First-principles data

- B₄Mo (space group Immm, no. 71), (110) surface, 5.1 Å thick film: DFT-PBE (remark: doubtful: it includes the strain energy of another functional's geometry) surface energy γ 1.99 J m⁻²
- Si₂VY (space group Pmc2₁, no. 26), (010) surface, 16.1 Å thick film: DFT-PBE work function Φ 3.18 eV
- C₄GeSi₃Sn₂ (space group Cm, no. 8), arsenic on the carbon site (next to 4 Sn), substituted fraction x = 1/12: DFT-PBEsol lattice parameter a 5.976 Å, cell length b 3.448 Å, c-axis lattice parameter 14.70 Å, ⟨dNN⟩ (dopant site, 4-fold coordination) 2.498 Å, relative change in mean atomic volume 4.548 %
- SSeW (space group P3̄m1, no. 164), two-dimensional crystal, layer count 2: DFT (LDA) energy of cleavage 0.21 J m⁻²
- Ni₂Rh₃ (space group C2/m, no. 12): MACE-MPA-0 (machine-learned potential) ΔHf 0.04 eV per atom
- Hf₂Se₆Zr (space group C2/m, no. 12): PBE+D3(BJ) lattice parameter a 19.33 Å, cell length b 3.727 Å, c-axis lattice parameter 6.062 Å, density 7.011 g/cm³, ⟨dNN⟩ 2.670 Å, β angle of the conventional unit cell 90.04 degrees
- Co₃O₈Zn₂ (space group P6₃mc, no. 186): DFT-r2SCAN lattice parameter a 5.646 Å, c-axis lattice parameter 9.232 Å
- Rb4HCl3 (space group P4/mmm), (110) surface, 16.1 Å film: PET-MAD-S 1.6 (machine-learned potential) surface energy γ 0.13 J m⁻²
- BaHfO₆PbSr (space group Pmmm, no. 47): DFT-PBEsol (remark: doubtful) electron band mass 0.28 m0
- ordered GeS₀.₂₅Se₀.₇₅ (space group Pm, no. 6): rev-vdW-DF2 lattice parameter a 4.372 Å, cell length b 3.840 Å, c-axis lattice parameter 10.88 Å, β angle of the conventional unit cell 90.36 degrees
- CoNiSi2 (space group Pmn21), (100) surface, 9.4 Å film: DFT-PBEsol surface energy γ 2.32 J m⁻²
- RhGe (space group P63mc), (11-20) surface, 3.7 Å film: DFT (LDA) work function Φ 5.10 eV
- ferroelectric LiNbO₃, (112̄0) surface, 5.1 Å thick film: HSE06@PBE calculated bandgap energy 5.53 eV [measured: bulk LiNbO3 (R3c): band gap = 4.0 eV (approximate)]
- ordered GeS₀.₂Te₀.₈ (space group Cm, no. 8), (010) surface, 6.2 Å thick film: DFT-PBE electron affinity (EA) 4.27 eV
- AlGaO₆Te (space group P4̄2₁m, no. 113), (100) surface, 6.9 Å thick film: SevenNet-l3i5 (machine-learned potential) surface energy γ 1.10 J m⁻²
- ordered Ge₂.₅Si₀.₅N₄ (space group Pm, no. 6), bismuth on the germanium site (site 1 of 5), substituted fraction x = 1/10: DFT-r2SCAN (remark: doubtful: the moment doesn't fit the electron count, so bands are partly filled on this k-mesh) total spin magnetic moment of the cell 0.777 μ_B, maximum local spin moment 0.166 μ_B